Crystal	System	Functional	Remark	Change in the same atom's Hf 4f binding energy on introducing the defect [eV]
monoclinic-phase (001) HfO2 on top of a-SiO2	Hf atom (bonded to 5 O at 1.94 to 2.35 Å; 1.9 Å from the defect's centre; 1.3 Å into the monoclinic HfO2 from the interface) at an O vacancy (charge -1; spin moment 1 μB; 2.5 Å into the monoclinic HfO2 from the interface) in a stack	r²SCAN ΔSCF on HSE06 geometries	atoms' shifts narrowly missed their lab check; one small model of the interface; the mean of any spin-split line; the frozen core made Hf's shifts 21% too large in test molecules	-1.79